First-principles data

DFT-r2SCAN gives Sc5CuAu4 (P4/mmm) an unscreened plasma frequency of 5.15 eV, a root mean square (RMS) electron velocity on the Fermi surface of 5.73 ×10⁵ m/s, a ρλ of 11.0 ×10⁻¹⁶ Ω m², a plasma frequency along the direction where it is lowest of 4.23 eV, a largest intraband plasma frequency of 5.55 eV and a best-axis ρλ of 9.55 ×10⁻¹⁶ Ω m².
DFT-r2SCAN gives SrIn6Ga2 (P4/mmm) an unscreened plasma frequency of 5.84 eV, a root mean square (RMS) electron velocity on the Fermi surface of 9.14 ×10⁵ m/s, a ρλ of 14.0 ×10⁻¹⁶ Ω m², a plasma frequency along the direction where it is lowest of 5.10 eV, a largest intraband plasma frequency of 6.18 eV and a best-axis ρλ of 12.6 ×10⁻¹⁶ Ω m².
DFT-r2SCAN predicts that Ca2MgAg (Amm2) has an unscreened plasma frequency of 4.88 eV, a root mean square (RMS) electron velocity on the Fermi surface of 6.28 ×10⁵ m/s, a ρλ of 13.9 ×10⁻¹⁶ Ω m², a plasma frequency along the direction where it is lowest of 4.41 eV, a largest intraband plasma frequency of 5.60 eV and a best-axis ρλ of 11.0 ×10⁻¹⁶ Ω m².
DFT-r2SCAN gives MgNb4Ir5 (P4/mmm) an unscreened plasma frequency of 6.40 eV, a root mean square (RMS) electron velocity on the Fermi surface of 5.74 ×10⁵ m/s, a ρλ of 7.49 ×10⁻¹⁶ Ω m², a plasma frequency along the direction where it is lowest of 5.20 eV, a largest intraband plasma frequency of 6.92 eV and a best-axis ρλ of 6.26 ×10⁻¹⁶ Ω m².
r²SCAN+U predicts that CaLaNiO4 (I4mm) has an unscreened plasma frequency of 2.09 eV, a root mean square (RMS) electron velocity on the Fermi surface of 4.08 ×10⁵ m/s, a ρλ of 48.1 ×10⁻¹⁶ Ω m², a plasma frequency along the direction where it is lowest of 0.74 eV, a largest intraband plasma frequency of 2.50 eV and a best-axis ρλ of 33.7 ×10⁻¹⁶ Ω m².
r²SCAN+rVV10 predicts that Ti3Se2S4 (P3m1) has an unscreened plasma frequency of 1.27 eV, a root mean square (RMS) electron velocity on the Fermi surface of 3.18 ×10⁵ m/s, a ρλ of 117 ×10⁻¹⁶ Ω m², a plasma frequency along the direction where it is lowest of 0.36 eV, a largest intraband plasma frequency of 1.53 eV and a best-axis ρλ of 83.7 ×10⁻¹⁶ Ω m².
DFT-r2SCAN gives Sc4TiPt5 (P4/mmm) an unscreened plasma frequency of 5.38 eV, a root mean square (RMS) electron velocity on the Fermi surface of 5.09 ×10⁵ m/s, a ρλ of 9.35 ×10⁻¹⁶ Ω m², a plasma frequency along the direction where it is lowest of 3.55 eV, a largest intraband plasma frequency of 6.10 eV and a best-axis ρλ of 7.63 ×10⁻¹⁶ Ω m².
DFT-r2SCAN predicts that Hf2In (I4/mmm) has an unscreened plasma frequency of 4.65 eV, a root mean square (RMS) electron velocity on the Fermi surface of 4.51 ×10⁵ m/s, a ρλ of 11.4 ×10⁻¹⁶ Ω m², a plasma frequency along the direction where it is lowest of 3.88 eV, a largest intraband plasma frequency of 5.00 eV and a best-axis ρλ of 9.82 ×10⁻¹⁶ Ω m².
DFT-r2SCAN predicts that W3Al4Ge2 (C2) has an unscreened plasma frequency of 2.85 eV, a root mean square (RMS) electron velocity on the Fermi surface of 4.10 ×10⁵ m/s, a ρλ of 27.5 ×10⁻¹⁶ Ω m², a plasma frequency along the direction where it is lowest of 2.23 eV, a largest intraband plasma frequency of 3.62 eV and a best-axis ρλ of 17.7 ×10⁻¹⁶ Ω m².
DFT-r2SCAN predicts that Mg3In4Ga (C2/m) has an unscreened plasma frequency of 7.29 eV, a root mean square (RMS) electron velocity on the Fermi surface of 11.6 ×10⁵ m/s, a ρλ of 11.4 ×10⁻¹⁶ Ω m², a plasma frequency along the direction where it is lowest of 6.79 eV, a largest intraband plasma frequency of 7.78 eV and a best-axis ρλ of 10.1 ×10⁻¹⁶ Ω m².
DFT-r2SCAN gives Ca2HfZrAs4 (P2/m) an unscreened plasma frequency of 1.90 eV, a root mean square (RMS) electron velocity on the Fermi surface of 5.29 ×10⁵ m/s, a ρλ of 75.1 ×10⁻¹⁶ Ω m², a plasma frequency along the direction where it is lowest of 1.66 eV, a largest intraband plasma frequency of 2.09 eV and a best-axis ρλ of 63.0 ×10⁻¹⁶ Ω m².
DFT-r2SCAN predicts that Sc2CuGa (Fm-3m) has an unscreened plasma frequency of 3.56 eV, a root mean square (RMS) electron velocity on the Fermi surface of 4.14 ×10⁵ m/s and a ρλ of 16.6 ×10⁻¹⁶ Ω m².
DFT-r2SCAN gives MoNi4Ru (C2/m) an unscreened plasma frequency of 3.71 eV, a root mean square (RMS) electron velocity on the Fermi surface of 2.47 ×10⁵ m/s, a ρλ of 9.87 ×10⁻¹⁶ Ω m², a plasma frequency along the direction where it is lowest of 3.43 eV, a largest intraband plasma frequency of 4.03 eV and a best-axis ρλ of 8.49 ×10⁻¹⁶ Ω m².
DFT-r2SCAN gives Zr2Pt2Bi (P4/mbm) an unscreened plasma frequency of 4.32 eV, a root mean square (RMS) electron velocity on the Fermi surface of 5.29 ×10⁵ m/s, a ρλ of 14.7 ×10⁻¹⁶ Ω m², a plasma frequency along the direction where it is lowest of 3.71 eV, a largest intraband plasma frequency of 5.33 eV and a best-axis ρλ of 10.7 ×10⁻¹⁶ Ω m².
DFT-r2SCAN predicts that La2Ge3 (P-1) has an unscreened plasma frequency of 1.82 eV, a root mean square (RMS) electron velocity on the Fermi surface of 2.72 ×10⁵ m/s, a ρλ of 43.2 ×10⁻¹⁶ Ω m², a plasma frequency along the direction where it is lowest of 1.48 eV, a largest intraband plasma frequency of 2.12 eV and a best-axis ρλ of 32.3 ×10⁻¹⁶ Ω m².
DFT-r2SCAN gives Ti7SiN8 (Fm-3m) an unscreened plasma frequency of 5.30 eV, a root mean square (RMS) electron velocity on the Fermi surface of 4.54 ×10⁵ m/s and a ρλ of 8.39 ×10⁻¹⁶ Ω m².
DFT-r2SCAN gives Hf2Sb (I4/mmm) an unscreened plasma frequency of 3.21 eV, a root mean square (RMS) electron velocity on the Fermi surface of 4.27 ×10⁵ m/s, a ρλ of 22.1 ×10⁻¹⁶ Ω m², a plasma frequency along the direction where it is lowest of 3.10 eV, a largest intraband plasma frequency of 3.41 eV and a best-axis ρλ of 20.4 ×10⁻¹⁶ Ω m².
DFT-r2SCAN gives HfAu4Zn5 (P4/mmm) an unscreened plasma frequency of 6.45 eV, a root mean square (RMS) electron velocity on the Fermi surface of 8.49 ×10⁵ m/s, a ρλ of 10.6 ×10⁻¹⁶ Ω m², a plasma frequency along the direction where it is lowest of 5.98 eV, a largest intraband plasma frequency of 6.67 eV and a best-axis ρλ of 9.52 ×10⁻¹⁶ Ω m².
r²SCAN+rVV10 predicts that Ca2GaGeAs (P2_1/m) has an unscreened plasma frequency of 0.35 eV, a root mean square (RMS) electron velocity on the Fermi surface of 2.50 ×10⁵ m/s, a plasma frequency along the direction where it is lowest of 0.18 eV, a largest intraband plasma frequency of 0.52 eV and a best-axis ρλ of 601 ×10⁻¹⁶ Ω m².
DFT-r2SCAN gives Y2Ni2Al3 (C2/m) an unscreened plasma frequency of 3.77 eV, a root mean square (RMS) electron velocity on the Fermi surface of 4.00 ×10⁵ m/s, a ρλ of 15.8 ×10⁻¹⁶ Ω m², a plasma frequency along the direction where it is lowest of 2.94 eV, a largest intraband plasma frequency of 4.51 eV and a best-axis ρλ of 12.1 ×10⁻¹⁶ Ω m².
DFT-r2SCAN gives Y2Rh3IrSi4 (P-4m2) an unscreened plasma frequency of 4.27 eV, a root mean square (RMS) electron velocity on the Fermi surface of 4.68 ×10⁵ m/s, a ρλ of 13.5 ×10⁻¹⁶ Ω m², a plasma frequency along the direction where it is lowest of 2.84 eV, a largest intraband plasma frequency of 4.83 eV and a best-axis ρλ of 11.0 ×10⁻¹⁶ Ω m².
DFT-r2SCAN gives Sr6Pd2Pt (Pnnm) an unscreened plasma frequency of 1.70 eV, a root mean square (RMS) electron velocity on the Fermi surface of 3.38 ×10⁵ m/s, a ρλ of 62.4 ×10⁻¹⁶ Ω m², a plasma frequency along the direction where it is lowest of 1.44 eV, a largest intraband plasma frequency of 1.84 eV and a best-axis ρλ of 53.0 ×10⁻¹⁶ Ω m².
DFT-r2SCAN gives FeCoIr3 (R3m) an unscreened plasma frequency of 6.25 eV, a root mean square (RMS) electron velocity on the Fermi surface of 4.59 ×10⁵ m/s, a ρλ of 6.56 ×10⁻¹⁶ Ω m², a plasma frequency along the direction where it is lowest of 3.30 eV, a largest intraband plasma frequency of 7.29 eV and a best-axis ρλ of 5.05 ×10⁻¹⁶ Ω m².
DFT-r2SCAN predicts that Ti3AuO (Pm-3m) has an unscreened plasma frequency of 3.64 eV, a root mean square (RMS) electron velocity on the Fermi surface of 3.21 ×10⁵ m/s, a ρλ of 13.2 ×10⁻¹⁶ Ω m² and a degree of spin polarization of the current of 2 %.